Calculated properties

- RbUV₂O₈ (space group P3̄m1): r2SCAN+U shifted to the HSE06 gap refractive index at long wavelengths 1.87, electronic permittivity 3.52, refractive index at 589 nm 1.93, birefringence at long wavelengths 0.070, birefringence at 589 nm 0.068, Abbe number 22
- WOCl4 (space group I4): r2SCAN+rVV10 shifted to the HSE06 gap refractive index at long wavelengths 2.22, electronic permittivity 4.93, refractive index at 589 nm 2.42, birefringence at long wavelengths 0.284, birefringence at 589 nm 0.436, Abbe number 6.3
- LaTaON₂ (space group Fmmm): r2SCAN shifted to the HSE06 gap refractive index at long wavelengths 2.98, electronic permittivity 8.91, refractive index at 589 nm 3.42, birefringence at long wavelengths 0.539, birefringence at 589 nm 1.104, onset of direct absorption at 1 per μm 1.67 eV
- KNaSnS₃ (space group Cmcm): r2SCAN+rVV10 shifted to the HSE06 gap refractive index at long wavelengths 2.07, electronic permittivity 4.30, refractive index at 589 nm 2.22, birefringence at long wavelengths 0.036, birefringence at 589 nm 0.079, onset of direct absorption at 1 per μm 2.23 eV
- C₈H₈N₄S (space group P1̄): r2SCAN+rVV10 shifted to the HSE06 gap refractive index at long wavelengths 1.92, electronic permittivity 3.68, refractive index at 589 nm 2.00, birefringence at long wavelengths 0.565, birefringence at 589 nm 0.674, Abbe number 14
- C₂₆H₃₀Cl₂F₂N₄O₂Pd (space group P1̄): r2SCAN+rVV10 shifted to the HSE06 gap refractive index at long wavelengths 1.77, electronic permittivity 3.12, refractive index at 589 nm 1.81, birefringence at long wavelengths 0.236, birefringence at 589 nm 0.270, Abbe number 24
- K₂TbScTe₄ (space group P2/m): r2SCAN+rVV10 shifted to the HSE06 gap refractive index at long wavelengths 2.58, electronic permittivity 6.67, refractive index at 589 nm 3.03, birefringence at long wavelengths 0.225, birefringence at 589 nm 0.518, onset of direct absorption at 1 per μm 2.31 eV
- Ag₂CrO₄ (space group Fd3̄m): r2SCAN shifted to the HSE06 gap refractive index at long wavelengths 2.53, electronic permittivity 6.40, refractive index at 589 nm 2.82, onset of direct absorption at 1 per μm 2.50 eV, calculated onset above band gap 0.00 eV, onset of direct absorption at 10 per μm 2.63 eV
- UI₂Br₄ (space group P1̄): r2SCAN shifted to the HSE06 gap+SOC refractive index at long wavelengths 2.33, electronic permittivity 5.44, refractive index at 589 nm 2.74, birefringence at long wavelengths 0.310, birefringence at 589 nm 0.144, onset of direct absorption at 1 per μm 1.57 eV
- Cs₂Ge₂Se₅ (space group C2/c): r2SCAN+rVV10 shifted to the HSE06 gap refractive index at long wavelengths 2.21, electronic permittivity 4.88, refractive index at 589 nm 2.36, birefringence at long wavelengths 0.032, birefringence at 589 nm 0.046, onset of direct absorption at 1 per μm 2.89 eV
- Sm₃ONSe₂ (space group C2/m): r2SCAN shifted to the HSE06 gap refractive index at long wavelengths 2.45, electronic permittivity 6.02, refractive index at 589 nm 2.61, birefringence at long wavelengths 0.057, birefringence at 589 nm 0.082, Abbe number 12
- TaSe₂ (space group C2/m): r2SCAN+rVV10 shifted to the HSE06 gap refractive index at long wavelengths 3.77, electronic permittivity 14.2, refractive index at 589 nm 4.11, birefringence at long wavelengths 1.383, birefringence at 589 nm 1.831, onset of direct absorption at 1 per μm 0.83 eV
- ZnCoO₃ (space group C2/c): r2SCAN+U shifted to the HSE06 gap refractive index at long wavelengths 2.70, electronic permittivity 7.30, refractive index at 589 nm 3.17, birefringence at long wavelengths 0.307, birefringence at 589 nm 0.438, onset of direct absorption at 1 per μm 1.94 eV
- Zn₂Sc₂O₅ (space group R3m): r2SCAN shifted to the HSE06 gap refractive index at long wavelengths 1.94, electronic permittivity 3.76, refractive index at 589 nm 1.98, birefringence at long wavelengths 0.046, birefringence at 589 nm 0.048, Abbe number 33
- Cd(SO2)2(AsF6)2 (space group Fdd2): r2SCAN shifted to the HSE06 gap refractive index at long wavelengths 1.54, electronic permittivity 2.38, refractive index at 589 nm 1.56, birefringence at long wavelengths 0.056, birefringence at 589 nm 0.061, Abbe number 50
- IrSe₂F (space group R3m): r2SCAN shifted to the HSE06 gap+SOC refractive index at long wavelengths 2.96, electronic permittivity 8.78, refractive index at 589 nm 3.54, birefringence at long wavelengths 0.675, birefringence at 589 nm 1.103, onset of direct absorption at 1 per μm 2.25 eV
- Hf₂Pd₂GaBi (space group I4̄2d): r2SCAN shifted to the HSE06 gap refractive index at long wavelengths 4.43, electronic permittivity 19.6, refractive index at 589 nm 5.12, birefringence at long wavelengths 0.025, birefringence at 589 nm 0.420, onset of direct absorption at 1 per μm 1.11 eV
- BaCa₂Bi₂ (space group P3̄m1): r2SCAN shifted to the HSE06 gap+SOC refractive index at long wavelengths 2.98, electronic permittivity 8.86, refractive index at 589 nm 3.51, birefringence at long wavelengths 0.055, birefringence at 589 nm 0.729, onset of direct absorption at 1 per μm 1.40 eV
- K₂ThSnS₄ (space group P2/m): r2SCAN+rVV10 shifted to the HSE06 gap refractive index at long wavelengths 2.43, electronic permittivity 5.88, refractive index at 589 nm 2.63, birefringence at long wavelengths 0.299, birefringence at 589 nm 0.419, onset of direct absorption at 1 per μm 2.82 eV
- B2CS (space group I-42d): r2SCAN shifted to the HSE06 gap refractive index at long wavelengths 2.66, electronic permittivity 7.08, refractive index at 589 nm 2.74, birefringence at long wavelengths 0.116, birefringence at 589 nm 0.132, onset of direct absorption at 1 per μm 4.42 eV
- SrCeN₂ (space group R3̄m): r2SCAN shifted to the HSE06 gap refractive index at long wavelengths 2.75, electronic permittivity 7.56, refractive index at 589 nm 3.36, birefringence at long wavelengths 0.247, birefringence at 589 nm 0.543, onset of direct absorption at 1 per μm 2.15 eV
- Cs4HF3 (space group Pm-3m): r2SCAN+rVV10 shifted to the HSE06 gap refractive index at long wavelengths 1.60, electronic permittivity 2.57, refractive index at 589 nm 1.63, Abbe number 34, onset of direct absorption at 1 per μm 3.94 eV, calculated onset above band gap 0.10 eV
- CaAgP (space group P4/nmm): r2SCAN shifted to the HSE06 gap refractive index at long wavelengths 3.31, electronic permittivity 11.0, refractive index at 589 nm 3.70, birefringence at long wavelengths 0.052, birefringence at 589 nm 0.681, onset of direct absorption at 1 per μm 0.95 eV
- BaSi(PO₄)₂ (space group C2/m): r2SCAN shifted to the HSE06 gap refractive index at long wavelengths 1.64, electronic permittivity 2.68, refractive index at 589 nm 1.65, birefringence at long wavelengths 0.028, birefringence at 589 nm 0.029, Abbe number 86